{"formula": "cubic Pd12Y4Si", "sg": "Im-3m, no. 229", "xc": "r2SCAN", "DOS at EF [per eV per atom]": 0.17}
{"formula": "triclinic C11H11N3O2", "sg": "P-1, no. 2", "xc": "r2SCAN+rVV10 shifted to the HSE06 gap", "computed absorption edge offset above Eg [eV]": 0.13, "photon energy at which the direct absorption coefficient reaches 10 μm⁻¹ [eV]": 2.22, "optical absorption coefficient for vertical transitions at a wavelength of 589 nm [per μm]": 2.7, "ideal solar conversion efficiency of a 0.5 micron thick PV cell without phonon-assisted absorption [%]": 19.9}
{"formula": "monoclinic C9H6F3N", "sg": "P2_1/c, no. 14", "xc": "r2SCAN+rVV10", "2p-projected electron count per C site in the occupied bands": 2.7, "VBM-referenced center of mass of the occupied C 2p partial DOS [eV]": -4.37, "1s-projected electron count per H site in the occupied bands": 0.7, "VBM-referenced center of mass of the occupied H 1s partial DOS [eV]": -4.97, "2p-projected electron count per N site in the occupied bands": 3.5, "VBM-referenced center of mass of the occupied N 2p partial DOS [eV]": -2.43}
{"formula": "orthorhombic ZnAu3La4", "sg": "Pmm2, no. 25", "xc": "r2SCAN", "bulk modulus K [GPa]": 62}